Relaxed structures from a DFT study of InAlP2 (P-4m2) with Cd on 3.12% of the Al sites (3.4×10²⁰ cm⁻³); ordered alloy, periodic array of neutral dopants, at the undoped r2SCAN lattice

They can include metastable forms, forms that only their symmetry keeps from distorting, and reference structures, such as a clean host or a free molecule. Many lattices were held, and may come from another functional.

A doped cell (31 Al, 1 Cd, 32 In and 64 P atoms), relaxed in r2SCAN on the undoped crystal's lattice:
128
Lattice="16.0655 0 0 0 16.0655 0 8.0328 8.0328 11.3876" pbc="T T T"
In 4.018 8.029 0
In 16.063 8.029 0
In 4.018 12.053 0
In 16.063 12.053 0
P 4.149 2.008 1.482
P 8.062 2.008 1.546
P 12.02 2.008 1.546
P 15.933 2.008 1.482
P 4.017 10.041 1.549
P 16.064 10.041 1.549
P 4.014 6.025 1.554
P 8.032 6.024 1.552
P 12.05 6.024 1.552
P 16.068 6.025 1.554
P 8.032 10.041 1.552
P 12.049 10.041 1.552
P 4.014 14.057 1.554
P 8.032 14.058 1.552
P 12.05 14.058 1.552
P 16.068 14.057 1.554
Cd 2.008 2.008 2.847
Al 6.062 2.008 2.83
Al 14.02 2.008 2.83
Al 6.021 6.021 2.847
Al 10.041 6.023 2.846
Al 14.06 6.021 2.847
Al 2.008 10.041 2.842
Al 6.023 10.041 2.847
Al 10.041 10.041 2.847
Al 14.059 10.041 2.847
Al 6.021 14.06 2.847
Al 10.041 14.059 2.846
Al 14.06 14.06 2.847
Al 18.074 6.062 2.864
Al 18.074 14.02 2.864
Al 10.041 18.074 2.851
P 6.025 4.014 4.14
P 10.041 4.017 4.144
P 14.057 4.014 4.14
P 6.024 8.032 4.141
P 10.041 8.032 4.142
P 14.058 8.032 4.141
P 18.074 8.062 4.147
P 6.024 12.05 4.141
P 10.041 12.049 4.142
P 14.058 12.05 4.141
P 18.074 12.02 4.147
P 6.025 16.068 4.14
P 10.041 16.064 4.144
P 14.057 16.068 4.14
P 18.074 4.149 4.212
P 18.074 15.933 4.212
In 8.029 4.018 5.694
In 12.053 4.018 5.694
In 16.065 4.036 5.7
In 20.082 4.036 5.7
In 8.032 8.033 5.695
In 12.05 8.033 5.695
In 16.066 8.031 5.696
In 20.081 8.031 5.696
In 8.032 12.049 5.695
In 12.05 12.049 5.695
In 16.066 12.051 5.696
In 20.081 12.051 5.696
In 16.065 16.046 5.7
In 20.082 16.046 5.7
In 8.029 16.063 5.694
In 12.053 16.063 5.694
P 8.035 6.025 7.249
P 12.047 6.025 7.249
P 8.034 10.041 7.248
P 12.048 10.041 7.248
P 16.066 10.041 7.246
P 20.081 10.041 7.246
P 8.035 14.057 7.249
P 12.047 14.057 7.249
P 8.032 18.074 7.246
P 12.049 18.074 7.246
P 16.067 18.074 7.237
P 20.081 18.074 7.237
P 16.06 6.035 7.262
P 20.088 6.035 7.262
P 16.06 14.047 7.262
P 20.088 14.047 7.262
Al 6.025 6.024 8.541
Al 10.041 6.03 8.546
Al 14.057 6.024 8.541
Al 18.074 6.026 8.543
Al 6.023 10.041 8.538
Al 10.041 10.041 8.548
Al 14.059 10.041 8.538
Al 18.074 10.041 8.541
Al 6.025 14.058 8.541
Al 10.041 14.052 8.546
Al 14.057 14.058 8.541
Al 18.074 14.056 8.543
Al 6.02 18.074 8.535
Al 10.041 18.074 8.541
Al 14.062 18.074 8.535
Al 18.074 18.074 8.533
P 10.041 8.034 9.844
P 14.067 8.027 9.82
P 18.074 8.033 9.835
P 22.08 8.027 9.82
P 10.041 12.048 9.844
P 18.074 12.049 9.835
P 14.067 12.055 9.82
P 22.08 12.055 9.82
P 10.041 16.065 9.835
P 14.058 16.067 9.832
P 18.074 16.067 9.833
P 22.09 16.067 9.832
P 10.041 20.082 9.835
P 14.058 20.08 9.832
P 18.074 20.081 9.833
P 22.09 20.08 9.832
In 12.068 8.033 11.381
In 16.064 8.033 11.386
In 20.084 8.033 11.386
In 24.079 8.033 11.381
In 12.068 12.049 11.381
In 16.064 12.049 11.386
In 20.084 12.049 11.386
In 24.079 12.049 11.381
In 16.065 16.064 11.386
In 20.082 16.064 11.386
In 16.065 20.083 11.386
In 20.082 20.083 11.386
